Computed values

| Compound | Space group | Case | Functional | Result |
|---|---|---|---|---|
| ordered ZrIn0.5Al0.5 | I-4m2 | (100) surface plane, 4.1 Å thick film | HSE | density of states within about 0.2 eV of the Fermi level 0.444 states/eV per atom |
| WTiSiGe3 | C2 | neutral tungsten vacancy (V_W), 36-atom supercell, referenced to the pure elements | GGA-PBEsol | formation energy 1.19 eV |
| MgZr | - | (001) film, about 10 Å thick ({100} on the underlying cubic axes), with Zn for the outermost Mg | GGA-PBEsol | mean distance to the nearest neighbour 2.849 Å; height between the outermost atoms 6.067 Å; distance from a replaced site to the nearest atom of the rest of the film 2.849 Å |
| GaAlB2P4 | Cm | - | BEEF-vdW | mean electron effective mass 0.39 electron masses |